Simulation summary

Formula	Functional	Remark	Enthalpy change of the reaction at 298 K [kJ/mol]
ligand-exchange pathway from RuHCl3 + BH3 to RuH2Cl2 + BH2Cl in the gas phase	r2SCAN-D4//ωB97X-D3(BJ)	not checked against measurements; a ground state's spin is unsure	-95.3
the gas-phase insertion SiH3N(CH3)2 + GeH2 → CH3N(CH3)SiH2GeH3	PW6B95-D3(BJ)//ωB97X-D3(BJ)	-	-169.4
gas-phase insertion Ru(CH3)Cp(CO)2 + SiCl2 → Ru(SiCl2CH3)Cp(CO)2	PW6B95-D3(BJ)//ωB97X-D3(BJ)	the same calculation in ωB97M-V missed its lab check on transition metals' reaction enthalpies	-303.6
ligand-exchange pathway from YCl3 + SiH2I2 to YCl2I + SiH2ClI in the gas phase	r2SCAN-D4//ωB97X-D3(BJ)	not checked against measurements	-4.8